DFT results

Compound, Symmetry, System, Theory, Remark, Shortest Ge–X distance (X in the first shell) [angstrom], Distance from germanium to the furthest atom in its first coordination sphere [angstrom]
magnesium germanium nitride, "R3m, #160", +0.75% biaxial strain in the (0001) plane, GGA-PBEsol, doubtful, 1.761, 1.761